Computed values

a-Si2N2O (1.7 NH2 nm⁻², 3.4 OH nm⁻², 3.4 NH nm⁻²), etch step (*N)(*O)2Si(NH2) + HF(g) → (*N)(*O)2SiF + NH3(g) (HF replacing NH2, with a neighbouring group of the surface as the proton's relay), at the Si that starts bonded to O at 1.63, O at 1.64, N at 1.71 and N at 1.72 Å, whose 1.71 Å bond breaks, 1.18 nm² cell by r2SCAN+rVV10 (remark: its edge-sharing tetrahedra may be unusually reactive; one patch of a glass that a learned potential made; one site of one small amorphous model; the surface is metastable, as it has a lower form) → zero-point correction to the reaction energy (from the separated reactants to the separated products) 0.03 eV
Ge(111) with one H on each top Ge atom, etch step (*Ge)2GeBr2 + Br(g) → (*Ge)GeBr3 + *Ge• (Br• breaking the Ge-Ge back bond; once the site has reacted with 1 HBr), 1.25 nm² cell by r2SCAN+rVV10 (remark: its electronic state is in doubt; without the halogen atom's spin-orbit coupling) → zero-point correction to the reaction energy (from the separated reactants to the product) 0.00 eV
(2×1)-reconstructed Si(100) surface with each dimer atom capped by a single H, etch step F2(g) → F (on the site's neighbour Si) + F (on the site's own Si), with the surface's Si-Si parted (the first reaction of F2 near the Si-Si dimer bond of (*Si)2(*SiH)SiH; doped with As; As in place of a subsurface Si, two bonds from the site), 1.18 nm² cell by r2SCAN+rVV10 (remark: a state is metallic, and so sensitive to the k-mesh; for very heavy doping, and the dopant's effect is uncertain by about 0.1 eV) → zero-point correction to the reaction energy (from the separated reactants to the product) 0.08 eV
pristine α-Al2O3(0001), reaction AlMe2* → AlMe* + Me* (further dissociation; following AlMe3 → AlMe2* + Me*; the grafted Al is bonded to three O of the surface), 1.37 nm² cell by r2SCAN+rVV10 (remark: other bonds change too) → zero-point correction to the reaction energy 0.01 eV